{"formula": "adsorbate-free Mo (110) facet", "case": "Mo atom (in MoO2; bonded to 2 O, and to 4 Mo of the surface) of the adsorbed product of the step MoO2Cl* → MoO2* + Cl* (earlier: MoO2Cl2 dissociates at its bond to Cl), areal coverage of 0.89 per square nanometer", "xc": "PBEsol ΔSCF on r2SCAN+rVV10 geometries", "remark": "its lab check passed, but had no case like this; the product may have lower forms; less sure for a transition metal in a compound", "core-level Mo 3d5/2 binding energy (from the Fermi level, calibrated to one measured line) [eV]": 227.90, "core-level Mo 3d5/2 binding-energy shift (relative to the substrate's own line) [eV]": 0.00}